First-principles data

bcc Mo(110)/tetragonal BaHfN2(001) was studied in r2SCAN+rVV10, where its shortest distance across equals 3.37 Å and its interface dipole equals 2.50 eV.
P63/mmc TiSe(10-10) on Cmcm KCuO2(010) was studied in r2SCAN+rVV10, where its shortest distance across equals 3.36 Å and its interface dipole equals 0.945 eV.
Within r2SCAN+rVV10, Heusler Co2MnGe(111)/rhombohedral Sb2TeSe2(0001) is found to have a shortest distance across of 2.56 Å.
Within r2SCAN+rVV10, P4/nmm ZrSiS(001) on Pnma GeS(001) is found to have a shortest distance across of 2.96 Å and an interface dipole of 0.633 eV.